With DFT-PBE, we obtain for GaSb(110) surface (P4/mmm) (slab thickness = 8.7 Å) a computed VBM–CBM gap of 0.00 eV. Measurements on bulk GaSb (phase not stated) find a band gap of 0.7 eV (direct, Γ15v-Γ1c transition).

Calculations on a 2D sheet of beta-PbO (1-layer slab) with PBE+D3(BJ) yield a computed VBM–CBM gap of 2.70 eV. Experiment gives bulk PbO (orthorhombic, Pbcm) a band gap of 2.7 eV (indirect).

Calculations on CaPbS2(11-20) surface (R-3m) (slab thickness = 4.1 Å) with HSE06@PBE yield a computed VBM–CBM gap of 3.38 eV.

Calculations on SiO2(010) surface (Cc) (slab thickness = 8.8 Å) with PBE0@PBE yield a computed VBM–CBM gap of 4.34 eV. In the lab, bulk SiO2 (phase not stated) shows a band gap of 8.8 eV (approximate value).

Calculations on zinc-blende MgSe(110) surface (F-43m) (slab thickness = 4.2 Å) with HSE06@PBE yield a computed VBM–CBM gap of 4.01 eV. As measured, bulk MgSe (zincblende, F-43m) has a band gap of 4.0 eV.

With DFT-PBE, we obtain for Co3IrC (Pm-3m) a computed VBM–CBM gap of 0.00 eV.

With DFT-PBE, we obtain for MgLa2TiO6(010) surface (P2_1/c) (slab thickness = 11.3 Å) a computed VBM–CBM gap of 2.92 eV.

With rSCAN, we obtain for LiF(001) surface (slab thickness = 16.0 Å) a computed VBM–CBM gap of 7.73 eV. When bulk LiF (Fm-3m) is measured, the band gap is 13.7 eV (single crystal, direct).